When PoSnTh (I4/mmm) is calculated with r2SCAN+rVV10, the cell volume per atom is 31 Å3/atom.
We ran r2SCAN on Ti2NH3 (P-3m1) and found that its E_f is -0.8 eV/atom.